Computed values

We ran r²SCAN on Cu3Ag (C2/m) and found that its mean Bader basin volume (Cu) is 12.0 Å³ and its mean Bader basin volume (Ag) is 15.8 Å³. We ran HSE on monoclinic Cs₂HAsO₄·2H₂O (P2₁/c) and found that its calculated least direct gap is 6.08 eV and its calculated band gap with spin-orbit coupling is 6.06 eV.